Calculated properties

When Zn-site Ti in ordered inverse spinel Zn$_{2}$SnO$_{4}$ (space group P4$_{1}$22) (on the 4a site with 6 O neighbours at a mean 2.13 Å) is calculated with r2SCAN with HSE06 band edges (remark: a lower state may be missing; a further charge may be stable; this method missed its lab check), the lowest thermodynamically stable charge state is 0.00 e.
When Zr-site Os in monoclinic ZrO$_{2}$ (charge +1, spin 3/2, about C1 symmetry, nucleus: O with 1 Os at 1.94 Å and 2 Zr at 2.12 to 2.13 Å, 1.94 Å from the atom with the most spin) is calculated with r2SCAN on HSE06 geometries, the ¹⁷O nuclear quadrupole coupling e²Qq/h is -3.91 MHz and the ∫(ρ↑ − ρ↓) dV over the atom's Voronoi cell is 0.117 electrons.
We ran LAK with a full core hole on r2SCAN geometries on an O atom (of a hydroxyl; neighbours Ga at 1.93 Å (which has 5 O), Zn at 2.02 Å (5 O), Zn at 2.14 Å (4 O); H at 0.983 Å; 0.98 Å from the defect) at interstitial H (charge +1; as a hydroxyl; nearest metals Zn at 2.3 Å, Ga at 2.6 Å, Ga at 2.6 Å, Zn at 2.6 Å and Zn at 2.7 Å) in amorphous Ga-Zn oxide (Ga:Zn = 1:1) (1 eV broadening, energy scale calibrated to ZnO's measured peak) (remark: such values missed their lab check; a learned potential made the glass) and found that its O K-edge onset energy (σ = 0.25 Mb) is 534.11 eV, its center of gravity of the O K-edge absorption from 528 to 548 eV is 539.95 eV, its O K-edge XANES peak energy (peak 1 of 2) is 536.7 eV and its photon energy of O K-edge absorption peak 2 of 2 is 539.7 eV.
When an O atom (bonded to 4 In; 2.95 Å from the defect) at an O vacancy (charge 0; the missing O was bonded to 4 In; nearest metals In at 1.8 Å, In at 1.9 Å, In at 1.9 Å, In at 3.6 Å and In at 3.7 Å) in amorphous In-Ga-Zn oxide (In:Ga:Zn = 5:1:3) is calculated with HSE06 on r2SCAN geometries (remark: such values missed their lab check; a learned potential made the glass), the ¹⁷O QCC (C_Q) is 3.50 MHz.
When Sn on Ga's site near the interface of amorphous HfO2 on amorphous InGa3Zn2O8 (0.4 Å into the amorphous InGa3Zn2O8 from interface 2, at a site bonded to 4 O) is calculated with HSE06 (remark: one site in one model; shallow levels aren't counted), the stable charge state across the a-InGa$_{3}$Zn$_{2}$O$_{8}$ band gap is 1 e.
When Pt migration by the interstitial mechanism in WC (space group P-6m2) is calculated with r2SCAN (remark: not checked against measurements), the E$_{m}$ in the (001) plane is 1.83 eV, the upper bound on the migration barrier for three-dimensional diffusion is 3.77 eV, the highest saddle-point energy along the Pt diffusion path relative to bulk Pt is 13.81 eV, the E$_{int}$ − E$_{min}$, with E$_{int}$ for the true interstitial and E$_{min}$ for the lowest-energy form, on a host site is 0.22 eV and the activation energy for migration as a true interstitial, with no stop on a host atom's site is 3.92 eV.
When near-interface Ga_Hf in an a-HfO$_{2}$/a-InGaZn$_{4}$O$_{7}$ stack (2.1 Å into the amorphous HfO2 from interface 2, at a site bonded to 8 O) is calculated with HSE06 (remark: one site in one model; a metastable level; involves a charge at which the stack's own anions bond to each other; this method missed its lab check; includes rebonding), the ΔQ (+1/0) is 9.0 amu^½ Å.
When Al-site B next to Al-site Ga in 2H-AlN (charge +1, spin 1/2, about C1 symmetry, nucleus: Ga with 4 N at 1.93 to 2.04 Å, part of the defect, 3.74 Å from the atom with the most spin) is calculated with PBEsol on HSE06 geometries (remark: the isotropic part lacks core polarization), the Fermi contact term for ⁶⁹Ga is -2.24 MHz and the ⁶⁹Ga anisotropic hyperfine parameter b (A∥ = a + 2b) is 0.26 MHz.
We ran r2SCAN on HSE06 geometries on Al-site C next to Al-site Mg in corundum (Al$_{2}$O$_{3}$) (charge +1, spin 1/2, about C1 symmetry) and found that its sum of Al atomic spin populations is -0.01 electrons, its sum of C atomic spin populations is 0.00 electrons, its sum of Mg atomic spin populations is 0.00 electrons and its sum of O atomic spin populations is 1.01 electrons.
We ran r2SCAN on an In atom (with a share of the trapped electrons; neighbours O at 2.11, 2.16, 2.22, 2.34 and 2.42 Å; nearest metal In at 2.90 Å; 2.87 Å from the defect) at interstitial H (charge -1; as a hydroxyl; nearest metals Zn at 2.3 Å, Zn at 2.4 Å, Zn at 2.5 Å, In at 2.9 Å and Zn at 2.9 Å) in amorphous In-Ga-Zn oxide (In:Ga:Zn = 5:1:6) (remark: a learned potential made the glass; it may ionize in a larger cell; metals trap two of the electrons, and in HSE06 such forms are almost never as stable as charge +1; includes a lasting rearrangement of the glass) and found that its increase in s-electron count within the atomic sphere relative to the same atom without the defect is 0.04.
When Si-site Ag in zinc-blende Si$_{0.5}$Ge$_{0.5}$ (an ordered alloy, charge 0, spin 1/2, about Cs symmetry, nucleus: Ge with 3 Si at 2.36 to 2.38 Å and 1 Ag at 2.47 Å, 4.09 Å from the atom with the most spin) is calculated with HSE06 (remark: not the lowest state that a search found; not HSE06's ground state; may be spin-contaminated; sensitive to the k-mesh), the ∫(ρ↑ − ρ↓) dV over the atom's Voronoi cell is 0.145 electrons, the local s-channel spin population (PAW-sphere projection) is 0.012 electrons, the atomic p spin population ρ$_{p}$ (PAW sphere) is 0.077 electrons and the d-projected spin magnetization within the atom's PAW sphere is 0.001 electrons.
When the gas-phase dissociative ionization e⁻ + MoOCl(NEtMe) → MoOCl⁺ + NEtMe + 2 e⁻ is calculated with CCSD(T)//ωB97X-D3(BJ) (remark: not checked against measurements; some of this molecule's thresholds have a large triples correction; a ground state's spin is unsure), the thermochemical reaction threshold ΔE(0 K) is 11.79 eV.
When the gas-phase ligand exchange Rh(Me-amd)(CO)2 + AlCl3 → RhCl(CO)2 + Al(Me-amd)Cl2 (Me-amd: N,N'-dimethylacetamidinate) is calculated with transition-state theory with Eckart tunneling on PW6B95-D3(BJ)//ωB97X-D3(BJ) (remark: not checked against measurements; in ωB97M-V at 300 °C it's limited by collisions, so only an upper bound; overstated, as the saddle lies below the reactants; the pair may be trapped as a complex), the log₁₀ of the rate coefficient in cm³ molecule⁻¹ s⁻¹ at 100 °C in the high-pressure limit is -9.6, the log₁₀ of the rate coefficient in cm³ molecule⁻¹ s⁻¹ at 200 °C in the high-pressure limit is -9.6, the log₁₀ of the rate coefficient in cm³ molecule⁻¹ s⁻¹ at 300 °C in the high-pressure limit is -9.5 and the log₁₀ of the rate coefficient in cm³ molecule⁻¹ s⁻¹ at 400 °C in the high-pressure limit is -9.5.
We ran r2SCAN on an O atom (bonded to 4 Ga; 3.75 Å from the defect) at an O vacancy (charge 0; the missing O was bonded to 3 Ga; nearest metals Ga at 1.6 Å, Ga at 1.7 Å, Ga at 1.8 Å, Ga at 3.2 Å and Ga at 3.4 Å) in Ga$_{2}$O$_{3}$ with an amorphous structure (remark: such values missed their lab check; a learned potential made the glass) and found that its ¹⁷O QCC (C_Q) is 2.48 MHz and its electric field gradient asymmetry parameter is 0.79.
When interstitial Fe in Al2SbAs (space group P-4m2) (an ordered alloy) is calculated with r2SCAN+rVV10, the closest iron–aluminum distance, charge state +1 is 2.65 Å.
When Hf-site W next to a Hf vacancy in m-HfO$_{2}$ (net spin 0 μB at charge -2 and 1 μB at charge -3) is calculated with r2SCAN, the ΔQ (-2/-3) is 1.83 amu^½ Å and the peak atomic displacement for the -2/-3 charge-state pair is 0.15 Å.
We ran BEEF-vdW on rev-vdW-DF2 geometries on an ordered monolayer of the carboxylic acid C12H25NO2 (R-COOH → RCOO* + ½ H2, R = 11-aminoundecyl) on pristine TiN(100) (3.2 molecules per nm², 2 per cell) (remark: not checked against measurements) and found that its reaction energy per molecule relative to the uncoated surface and gas-phase molecules (negative = favorable) is -2.83 eV and its substrate workfunction (WF) before SAM deposition is 3.14 eV.
We ran rev-vdW-DF2 on the surface reaction NiCl$_{2}$(ads) + Al(ads) → AlCl(ads) + NiCl(ads) on Ni(111) (remark: this method puts whole depositions too far uphill) and found that its reaction energy with each species adsorbed separately is -0.39 eV.
We ran r2SCAN on an O atom (bonded to 2 Ga and 2 Zn; 2.37 Å from the defect) at interstitial H (charge -1; as H on metal; nearest metals Zn at 1.6 Å, Ga at 1.8 Å, In at 2.8 Å, In at 3.1 Å and In at 3.3 Å) in a-InGaZnO (In:Ga:Zn = 2:1:2) (remark: not checked against measurements; a learned potential made the glass; usually not the lowest form at this charge; without the cell's charged background, about 0.2 eV higher per unit of positive charge; with the core hole its sign may differ) and found that its initial-state O 1s core-level binding energy shift relative to the O average in the defect-free film is -0.17 eV and its initial-state chemical shift of the O 1s XPS binding energy from the same atom's defect-free value is -0.33 eV.
When the fragmentation SiH$_{3}$OCH$_{3}$(a) → CH$_{3}$O(a) + SiH$_{3}$(a) on (210)-oriented HfSi with silicon termination (axis convention b < c < a) is calculated with r2SCAN+rVV10//rev-vdW-DF2 (remark: not checked against measurements), the reaction energy with each species adsorbed separately is -0.14 eV.
We ran PBEsol on the band of the antisymmetric Hf-N stretch of N bonded to two C and Hf (mixed with the N-C stretch of CH2 bonded to C and N; rock of CH3 bonded to N; one mode per cell) at the reacting site after the step O-H* + Hf(NEtMe)4 → O-Hf(NEtMe)3* + HNEtMe on Ge(100)-(2×1), with one OH and one H on each dimer, and every OH on the same side of the row (1.3 nm² cell) (remark: the product may have lower forms) and found that its harmonic frequency is 497 1/cm.
When SiIN(CH$_{3}$)$_{2}$* dissociation to SiN(CH$_{3}$)$_{2}$* and I* on Mo/Si-terminated t-MoSi$_{2}$(110) is calculated with rev-vdW-DF2 (remark: the saddle has no imaginary mode on a rigid slab), the d$_{TS}$(Si-I), breaking bond is 3.19 Å, the net atomic Bader charges summed over the adsorbate in the transition state is -0.33 e and the ΔZPE‡ (forward) is -0.03 eV.
When an O vacancy near the interface of SiO2 on Si0.75Ge0.25(001) strained to Si (5.7 Å into the amorphous SiO2 from interface 1, total charge +1, reaction: Si-H-Si → Si-Si + H on a nearby anion) is calculated with HSE06 + transition-state theory with a kT/h prefactor (remark: one path at one site in one model; not checked against measurements), the log10 of the ZPE-corrected forward rate constant in s⁻¹ at 125 °C is -17.5 and the log10 of the ZPE-corrected forward rate constant in s⁻¹ at 400 °C is -4.8.
When the antipolar Pbca phase of ZrO$_{2}$ with Ga and V substituted on 3.12% and 3.12% of the cation sites, respectively (stress-free, one quasi-random Zr30GaVO64 cell) is calculated with r2SCAN+rVV10, the effective CN of O is 3.4 and the mean bond length around O is 2.129 Å.
We ran LDA on polar orthorhombic (Pca21) Hf$_{0.5}$Zr$_{0.5}$O$_{2}$ with Se on 1.56% of the anion sites (stress-free, one quasi-random Hf16Zr16O63Se cell) (remark: not checked against measurements) and found that its VRH bulk modulus is 226 GPa and its arithmetic mean of the Voigt and Reuss shear moduli is 109 GPa.
When interstitial O near the interface of SiO$_{2}$ with the polar 4H-SiC faces, (0001) and (000-1) (0.3 Å into the 4H-SiC from interface 1, the Si face, (0001), of 4H-SiC against SiO2, bonded to 1 C + 1 Si at charge 0, bonded to 2 Si at charge -2) is calculated with TASK (remark: one site in one model; a metastable level in HSE06; its rebonding leaves an atom further out short of a bond; the defect moves or rebonds away from this site; its depth differs with its charge; the same calculation in HSE06 missed its lab check), the thermodynamic charge-state transition energy (-1/-2) measured from the valence band top of 4H-SiC is 0.98 eV.
When Rh on Si's site in β-Si3N4 (space group P63/m) (charge +1, no free-carrier scattering, 1e20 defects/cm³) is calculated with r2SCAN + T-matrix and Boltzmann transport (remark: this method missed its lab check on dopants that give free carriers; the defect's scattering is probably a little low; this method makes the pure crystal's conductivity far too high), the mode-averaged phonon-defect scattering rate at 2 THz with only the interatomic force constants (IFCs) perturbed is 1.5 ns⁻¹, the mode-averaged phonon-defect scattering rate at 3 THz with only the interatomic force constants (IFCs) perturbed is 19 ns⁻¹, the mode-averaged phonon-defect scattering rate at 4 THz with only the interatomic force constants (IFCs) perturbed is 52 ns⁻¹, the mode-averaged phonon-defect scattering rate at 6 THz with only the interatomic force constants (IFCs) perturbed is 180 ns⁻¹, the mode-averaged phonon-defect scattering rate at 8 THz with only the interatomic force constants (IFCs) perturbed is 160 ns⁻¹ and the mode-averaged phonon-defect scattering rate at 12 THz with only the interatomic force constants (IFCs) perturbed is 120 ns⁻¹.
We ran HSE06 on In-site Cu in zinc-blende InP (space group F-43m) (net spin 1 μB at charge -1 and 0 μB at charge -2) (remark: from an extrapolated curve; such barriers missed their lab check, and real ones can be far lower) and found that its classical barrier for hole capture at charge state -2 (configuration-coordinate diagram) is 0.67 eV.
We ran ωB97M-V/SMD//B3LYP-D4 on the oxidative attack of aqueous H$_{2}$O$_{2}$, accompanied by the F⁻ ion, on the Si–Ge bond of the SiGe model cluster Si(OH)$_{3}$-GeH$_{3}$ (3 further explicit waters, etchant at 1 mol/L, its parts already together, multistep oxidation) (remark: this method missed its lab check; ωB97M-V's barriers for Ge and SiGe are far above those from measured etch rates) and found that its free energy of activation ΔG$_{act}$ (25 °C, max. rise from reactants or any prior minimum) is 49.2 kJ/mol and its per-bond log10 TST rate (rate in s⁻¹) for 1 M preassociated etchant at T = 25 °C is 4.2.
When Al(CH3)2Cl adsorbed on Al/Ir-terminated IrAl(110) precovered with 15.6 Ir per nm² (1.02 nm² cell) is calculated with r2SCAN+rVV10//rev-vdW-DF2 (remark: the same calculation in rev-vdW-DF2 missed its lab check on clean surfaces; a bond is so stretched that an adsorbate may be little more than its pieces; an adsorbed state may be short-lived; it may split as it lands), the energy of adsorption (negative = exothermic) is -2.87 eV and the ΔE$_{ads}$ relative to the clean surface (positive = weaker adsorption) is -0.67 eV.
When the formation of NH$_{2}$* and H* from NH$_{3}$* on the Ru(10-15) slab with EtCp preadsorbed at a surface density of 1.8 nm⁻² (1.69 nm² cell) is calculated with RPBE//rev-vdW-DF2 (remark: not checked against measurements), the reaction energy with each species adsorbed separately is -0.80 eV.
When the polar Pca2₁ phase of ZrO$_{2}$ with 12.5 cat.% Tb and compensating vacancies on 3.12% of O sites (stress-free, one quasi-random Zr28Tb4O62 cell) is calculated with r2SCAN+rVV10 (remark: a more distorted form of the stress-free polar phase is lower), the mean Z* of Tb is 4.03 e, the mean Z* of Zr is 5.30 e and the mean Z* of O is -2.65 e.